Calculated properties

Formula; Space group; Case; Method; Remark; Surface energy [J/m²]
S₄V₅(1 0 1) slab; I4/m; 8.8 Å thick film; PBEsol; -; 1.86
Ir₅Ru(1 0 0) slab; Cmmm; 7.6 Å thick film; rMS-RPBEl; doubtful: it includes the strain energy of another functional's geometry; 3.34
Bi₂PtSr₆(101̄0) slab; P6̄2m; 22.9 Å thick film; optPBE-vdW; doubtful: it includes the strain energy of another functional's geometry; 0.48
GaRh₂SiY(1 0 0) slab; P4/nmm; 6.1 Å thick film; PBEsol; -; 1.70